{"compound": "NiCuRu2", "space_group": "P4mm", "method": "MS1", "calculated energy gap [eV]": 0.0}
{"compound": "V5ZrO3", "space_group": "P31m", "system": "on the lattice of ZrAg5O3", "method": "DFT-r2SCAN", "calculated energy gap [eV]": 0.0}
{"compound": "Cd3Zn2Se2Te3", "space_group": "Imm2", "system": "at 2 GPa", "method": "TASK", "calculated energy gap [eV]": 2.0}
{"compound": "AlGaB2N4", "space_group": "Pm", "method": "DFT-HSE06", "calculated energy gap [eV]": 5.3}